formula & symmetry & system & method & closest B-Rh contact [Å] & separation of the boron atom from the closest ideal B-neighboring rhodium lattice site [Å] & B jump distance [Å] \\
\hline
cubic rhodium (Rh) & Fm-3m, no. 225 & B hopping between interstitial positions, at the highest saddle for diffusion in three dimensions, B next to 4 Rh & r²SCAN & 1.89 & 1.60 & 1.64 \\